DFT results

| Crystal | System | Theory | Remark | Result |
|---|---|---|---|---|
| CaTiO₃ (perovskite) | (001) film clamped to the lattice of SrRuO3, space group Pmn21 | DFT-PBEsol | not checked against measurements | elastic strain energy relative to the stress-free state 56.7 meV per formula unit; average in-plane stress σ_avg (> 0 for tension) 5.7 GPa; biaxial strain (positive = tensile) 2.53 % |
| TiO₂ (rutile) | biaxially strained (111) film, ε = +1%, space group C2/c | r2SCAN+rVV10 | not checked against measurements; its symmetry isn't settled | elastic strain energy relative to the stress-free state 8.0 meV per formula unit; average in-plane stress σ_avg (> 0 for tension) 3.8 GPa |